Crystal & Theory & Result \\
\hline
10 nm of TiN with Σ5(310) boundaries lined with Si and Cl & PBE with saddles & log₁₀(t$_f$/h) 3.08; dissolution energy of Cu 0.473 eV; Cu migration barrier 1.21 eV; grain boundary energy -0.885 J m-2 \\
Cu–0.13% In with a grain size of 70 nm and Σ5(310) grain boundaries & PBE activation and segregation energies in a Korhonen-type stress, solute and void model & log₁₀(t$_f$/h) 2.86 \\
2 nm thick TiN with Σ5(210) grain boundaries decorated with both Al and S & PBE with saddles & log₁₀(t$_f$/h) 3.73; dissolution energy of Cu 0.924 eV; Cu migration barrier 0.895 eV; grain boundary energy -0.688 J m-2 \\
2 nm thick TiN with Σ5(210) grain boundaries decorated with both Al and B & PBE with saddles & log₁₀(t$_f$/h) -0.35; dissolution energy of Cu 0.264 eV; Cu migration barrier 0.869 eV; grain boundary energy 1.74 J m-2 \\
Cu–0.185% Zr with a grain size of 75 nm and Σ5(310) grain boundaries & PBE activation and segregation energies in a Korhonen-type stress, solute and void model & log₁₀(t$_f$/h) 6.36 \\
Cu–0.105% Zr with a grain size of 120 nm and Σ5(310) grain boundaries & PBE activation and segregation energies in a Korhonen-type stress, solute and void model & log₁₀(t$_f$/h) 6.39 \\